{"formula": "interface of AlxGa1−xN (x = 0.1875) with InxAl1−xN (x = 0.375), (10−10) orientation, at the in-plane lattice constant of GaN", "xc": "HSE06 + SOC", "calculated bandgap of Al0.1875Ga0.8125N [eV]": 3.50, "calculated bandgap of In0.375Al0.625N [eV]": 2.91}
{"formula": "Ag (111)/YN (100)", "xc": "r2SCAN+rVV10 with HSE06 band edges", "remark": "this method failed a lab check: a barrier's change between two metals on one substrate", "ΦBn [eV]": -0.0626, "ΦBp [eV]": 1.13}
{"formula": "Mg0.3125Zn0.6875O/Mg0.25Cd0.125Zn0.625O on GaN(10−10)", "xc": "HSE06 + SOC", "conduction band offset ΔEc (positive if lower in Mg0.3125Zn0.6875O) [eV]": -0.386, "calculated bandgap of Mg0.3125Zn0.6875O [eV]": 3.13, "calculated bandgap of Mg0.25Cd0.125Zn0.625O [eV]": 2.71}
{"formula": "TiNiSn (110) covered by Cu2GeS3 (010), fit 2", "xc": "r2SCAN+rVV10", "ideal work of separation [J m⁻²]": 2.13, "d_min (film–substrate) [Å]": 2.21, "interface dipole potential step ΔV [eV]": 0.680}